Calculated properties

According to r2SCAN with semicore states, a Zn atom (bonded to 4 O at 1.95 to 2.03 Å) in amorphous Ga-Zn-O with Ga:Zn = 1:5 (defect-free, quenched sample 5) (remark: such values missed their lab check; a learned potential made the glass) has a ⁶⁷Zn NMR quadrupolar coupling parameter C_Q of 33.4 MHz.